crystal  symmetry  case  functional  remark  result
the gas-phase reaction SiH3(OiPr) → SiH4 + Me2CO  -  -  transition-state theory on ωB97M-V//PBE0-D3(BJ)  not checked against measurements  log10(k∞/s⁻¹) at 200 °C -18.5; log10(k∞/s⁻¹) at 300 °C -13.0; log10(k∞/s⁻¹) at 400 °C -9.1
F_i in a-In-Ga-Zn-O (In:Ga:Zn = 3:2:1)  -  averaged across sites, E_F at the CBM, relative to half the F2 energy  HSE06 (relaxed in HSE06)  a learned potential made the glass; not checked against measurements  E_form, charge state -1 -2.99 eV
reaction SiFN(CH3)2* → N(CH3)2* + SiF* on Ni-terminated δ-Ni2Si(100) (axes b < a < c)  -  -  optB88-vdW//rev-vdW-DF2  not checked against measurements  reaction energy E_rxn, non-interacting separate adsorbates 0.45 eV
NCCN(ads) → CCN(ads) + N(ads) on the Ir(211) surface  -  -  RPBE//rev-vdW-DF2  -  intrinsic activation energy of the surface step, from the adsorbed reactant 0.49 eV
gas-phase reaction Si(CH3)3(N(CH3)2) + cyclo[NHSiH2NHSiH2] → Si(CH3)3(cyclo[NSiH2NHSiH2]) + HN(CH3)2  -  second reactant: a molecular model of a silazane ring of two Si; surface modeled: silicon nitride  transition-state theory with Eckart tunneling on ωB97M-V//ωB97X-D3(BJ)  not checked against measurements; a structure keeps a stray imaginary mode  log10 per-collision reaction probability (HPL, 100 °C) -22.0; log10 per-collision reaction probability (HPL, 200 °C) -18.8; log10 per-collision reaction probability (HPL, 300 °C) -16.7; log10 per-collision reaction probability (HPL, 400 °C) -15.2
SiH3(NiPr2) adsorbed on θ-TaN(0001), with a full layer of NH in the places of the next N  -  coverage 1.12 per nm², intact  r²SCAN+rVV10  not checked against measurements; an idealized termination  energy of adsorption, negative when adsorption is favorable -0.66 eV
aluminum-doped Hf0.5Zr0.5O2, monoclinic P21/c polymorph, 12.5% cation-site substitution, 3.12% of O sites vacant as compensation  -  epitaxially strained to the (111) plane of the polar phase at +2% biaxial strain, in its own lowest-energy orientation, single Hf14Zr14Al4O62 SQS  r²SCAN+rVV10  -  mass density 7.661 g/cm^3; effective phonon frequency of the polar modes 306 cm-1
gas-phase reaction BHCl2 → BHCl + Cl  -  -  a collision-limit estimate on ωB97M-V//PBE0-D3(BJ) with Lindemann falloff  not checked against measurements  log10 of the upper-bound first-order rate constant (s⁻¹) at 300 °C under 100 Pa of N2 -34.1
V_O near the nitrided SiO2/polar-face 4H-SiC interface  -  SiO2/Si-face 4H-SiC(0001) after nitridation, within the amorphous SiO2 layer 4.6 Å from interface 1, bonded neighbors of the site: 2 Si  r²SCAN  one site in one model; the same calculation in HSE06 missed its lab check  defect effective U parameter centered on charge state +1 -0.83 eV; defect effective U parameter centered on charge state 0 4.38 eV
α-quartz SiO2  P3221  Al on Si's site next to F on O's site, charge -1, spin 1/2, about C1 symmetry  PBEsol on HSE06 geometries  this charge is never the stable one  summed spin population Σρ(Al) 0.04 electrons; summed spin population Σρ(F) 0.14 electrons; summed spin population Σρ(O) 0.28 electrons; summed spin population Σρ(Si) 0.53 electrons
lanthanum on hafnium's site in a stack of monoclinic HfO2(010) sandwiched between W(110) electrodes  -  7-fold O-coordinated site in m-HfO2, 10.5 Å from the electrode's outermost plane at interface 1, 9.4×10¹³ cm⁻²  HSE06  one site in one model  charge state of the defect when the electrode sets the Fermi level -1 e; number of electrons the electrode gains from the defect, from Bader analysis -0.29; shortest bond length of the La atom, to O 2.23 Å; Q_Bader(La) 2.18 e
bare α-Al2O3(0001)  -  C atom (in C4H10Ga; bonded to 2 H, C and Ga) of reacted GaEt3 (split into C4H10Ga (on Al and O) and C2H5 (on Al)), coverage 0.73 per nm²  r²SCAN ΔSCF on r²SCAN+rVV10 geometries  not checked against measurements; other products may be lower  core-level C 1s binding-energy shift (relative to C bonded to 2 H, C and Ga in gaseous GaEt3) 0.26 eV; initial-state part of the C 1s shift (relative to C bonded to 2 H, C and Ga in gaseous GaEt3) 1.22 eV; final-state (screening) part of the C 1s shift (relative to C bonded to 2 H, C and Ga in gaseous GaEt3) -0.96 eV